First-principles data

Formula  Theory  Enthalpy of formation [eV per atom]  lab value
full-Heusler Ni$_{2}$HfSn  BEEF-vdW  -0.47  -
α-iron(II) orthosilicate  vdW-DF3-opt2  -1.79  formation enthalpy = -1479.9 kJ/mol, or -2.1912 eV/atom (fayalite, 298 K)